Q: What does DFT-r2SCAN give for AgAlSiS4 [I-4]?
A: The average volume per atom is 21.4 A^3/atom.

Q: What does DFT-HSE06 give for InGa6P5As2 [#160] (under uniaxial strain of -2.25% in the [11-20] direction)?
A: The lowest zone-center optical phonon frequency (negative if imaginary) is 36.70 1/cm.

Q: What does r2SCAN+SOC give for Ba2HfTiRh2As4 [C222] (on the lattice of Ba2HfTiRh2P4)?
A: The calculated band gap is 0.00 eV.

Task: estimate the DFT-r2SCAN result for CdGaAlSeS2Te [#1] (remark: without LO-TO splitting).
Answer: highest Γ-point phonon frequency 434 1/cm

Task: estimate the vdW-DF2 result for Zr2CO [P4mm].
Answer: enthalpy of formation -1.84 eV/atom

Q: What does PET-MAD-S 1.6 (machine-learned potential) give for Zr3Ge [#221]?
A: The enthalpy of formation is -0.46 eV/atom.

Task: estimate the DFT-PBEsol result for anatase-type ZrO2 [I41/amd] (+2.4% biaxial strain in the (110) plane).
Answer: energy relative to the unstrained structure 8.205 meV atom⁻¹ and average in-plane stress (tensile positive) 3.994 GPa

Q: What does MACE-MPA-0 (machine-learned potential) give for Si5C [#156] (-1.6% isotropic strain within the (0001) plane) (remark: without LO-TO splitting)?
A: The highest Γ-point phonon frequency is 643 1/cm.